First-principles data

Calculations on InGeS in P-3m1 with r²SCAN+rVV10 yield a shear modulus of 23 GPa and a Young's modulus of 58 GPa.
With DFT (r2SCAN), we obtain for half-Heusler ZrNiBi a shear modulus of 45 GPa and a Young's modulus of 120 GPa.
With DFT (r2SCAN), we obtain for Hf3Si in P42/n a shear modulus of 73 GPa and a Young's modulus of 186 GPa.
Calculations on CaNiCo2O6 in P-31m with r²SCAN+rVV10 yield a shear modulus of 70 GPa and a Young's modulus of 178 GPa.
With DFT (r2SCAN), we obtain for Y4ScRu3 in P4/mmm a shear modulus of 37 GPa and a Young's modulus of 95 GPa.
With r²SCAN+rVV10, we obtain for NdSi3O in P-3m1 a shear modulus of 64 GPa and a Young's modulus of 159 GPa.
Calculations on CaMgSe2 in R-3m with r²SCAN+rVV10 yield a shear modulus of 39 GPa and a Young's modulus of 96 GPa.
Calculations on In2AlN3 in Cmc21 with DFT (r2SCAN) yield a shear modulus of 77 GPa and a Young's modulus of 200 GPa.
Calculations on W4Re3CN2 in P3m1 with DFT (r2SCAN) yield a shear modulus of 205 GPa and a Young's modulus of 523 GPa.
With DFT (r2SCAN), we obtain for Zr6CO2 in P-31m a shear modulus of 68 GPa and a Young's modulus of 180 GPa.
With DFT (r2SCAN), we obtain for HfNbC2 in R-3m a shear modulus of 208 GPa and a Young's modulus of 501 GPa.
Calculations on V2CCl2 in P-3m1 with DFT (r2SCAN) yield a shear modulus of 15 GPa and a Young's modulus of 42 GPa.
With DFT (r2SCAN), we obtain for ThSi2-type YSi2 in I41/amd a shear modulus of 20 GPa and a Young's modulus of 56 GPa.
With DFT (r2SCAN), we obtain for Al20Si4P15 in I-4m2 a shear modulus of 44 GPa and a Young's modulus of 112 GPa.
With DFT (r2SCAN), we obtain for KSbP2S6 in P21 a shear modulus of 9 GPa and a Young's modulus of 22 GPa.
With DFT (r2SCAN), we obtain for TiNb4W2Zn in P4mm a shear modulus of 38 GPa and a Young's modulus of 106 GPa.
Calculations on Rh4Pd4Ge in I4/mmm with DFT (r2SCAN) yield a shear modulus of 69 GPa and a Young's modulus of 186 GPa.
With DFT (r2SCAN), we obtain for Tb6IrSe5 in C2/m a shear modulus of 42 GPa and a Young's modulus of 104 GPa.
With DFT (r2SCAN), we obtain for MgZr2B4C in R-3m a shear modulus of 137 GPa and a Young's modulus of 331 GPa.
Calculations on BaSeO3 (barium selenite) in R3m with DFT (r2SCAN) yield a shear modulus of 22 GPa and a Young's modulus of 54 GPa.
Calculations on α-germanium monosulfide with r²SCAN+D4 yield a shear modulus of 20 GPa and a Young's modulus of 48 GPa.
With r²SCAN+U, we obtain for CaCo5O10 in P1 a shear modulus of 57 GPa and a Young's modulus of 148 GPa.
Calculations on GeBr2 (germanium dibromide) in P21/m with r²SCAN+rVV10 yield a shear modulus of 7 GPa and a Young's modulus of 16 GPa.
With DFT (r2SCAN), we obtain for FeNi2 in Immm a shear modulus of 85 GPa and a Young's modulus of 225 GPa.